DFT results

Al₇BN₈ (Cm, monoclinic), Ag interstitial (Agᵢ), ordered phase of the alloy by r2SCAN (remark: this charge state isn't settled) => minimum Ag–N interatomic distance in charge state +4 2.14 Å, minimum Ag–N interatomic distance in charge state +2 2.04 Å, minimum Ag–B interatomic distance in charge state +1 1.97 Å, minimum Ag–B interatomic distance in charge state 0 2.04 Å, minimum Ag–B interatomic distance in charge state -1 1.96 Å